First-principles data

Within r2SCAN, VTi<sub>3</sub>Zr<sub>2</sub>O<sub>2</sub> (space group Imm2) is found to have a bulk modulus of 161 GPa.

ordered MgMnSe<sub>0.5</sub>Te<sub>1.5</sub> (space group P-4m2) was studied in PET-OMat-S (machine-learned potential) (remark: not the ground state), where its bulk modulus equals 39 GPa.

InHgPSe (space group R3m) was studied in PET-MAD-S 1.6 (machine-learned potential), where its bulk modulus equals 57 GPa.

Within PBEsol, ordered Cd<sub>0.75</sub>Zn<sub>0.25</sub>Te<sub>0.5</sub>S<sub>0.5</sub> (space group Pmm2) is found to have a bulk modulus of 52 GPa.

ordered ZnSe<sub>0.5</sub>Te<sub>0.5</sub> (space group Pmc2<sub>1</sub>) was studied in Stillinger-Weber (force field), where its bulk modulus equals 74 GPa.

AlAg<sub>2</sub>BTe<sub>3</sub>Se (space group P1) was studied in PBEsol, where its bulk modulus equals 58 GPa.

Ba2AgAsO6 (space group I4/m) was studied in SevenNet-l3i5 (machine-learned potential) (remark: doubtful: it relaxed to a cell whose proportions differ from the given one's by over 8%), where its bulk modulus equals 115 GPa.

Rh<sub>3</sub>PtSr<sub>2</sub> (space group R-3m) was studied in PBEsol, where its bulk modulus equals 129 GPa.

CdPdPt (space group C2/m) was studied in PET-OMat-S (machine-learned potential), where its bulk modulus equals 146 GPa.

Within PET-OMat-S (machine-learned potential), GaPt<sub>7</sub> (space group Fm-3m) is found to have a bulk modulus of 225 GPa.

Within PBEsol, SnZnCa<sub>2</sub> (space group P4/mmm) is found to have a bulk modulus of 40 GPa.

CsNaHgF6 (space group P312) was studied in PBEsol (remark: doubtful: the cell is unstable against strain in DFT), where its bulk modulus equals 20 GPa.